{"compound": "Rh2MoWO10", "space_group": "Pmm2", "method": "AM05", "remark": "doubtful: it includes the strain energy of another functional's geometry", "energy of mixing from RhMoO5 and RhWO5 in the Pmma structure [meV/atom]": -1.116}